Calculated properties

crystal & method & remark & log10 of the forward rate constant in s⁻¹ (200 °C) & log10 of the forward rate constant in s⁻¹ (300 °C) & log10 of the forward rate constant in s⁻¹ (400 °C) & log10 of the backward rate constant in s⁻¹ (300 °C, per site at unit coverages) & log10 of the reaction probability per collision from the gas (300 °C) \\
\hline
Al(CH$_3$)I$_2$* → Al(CH$_3$)I* + I* on Al/Cu-terminated η2-CuAl(001) (axes b < c < a) & harmonic transition-state theory on rev-vdW-DF2 & this method missed its lab check on barriers; the saddle has no imaginary mode on a rigid slab & 9.1 & 9.7 & 10.2 & 10.1 & 0.0 \\